[revPBE] Sn3Si5 in P-43m, No. 215 (remark: doubtful: it includes the strain energy of another functional's geometry): mixing enthalpy (reference states: Sn and Si, both in space group Fd-3m) = 141.4 meV per atom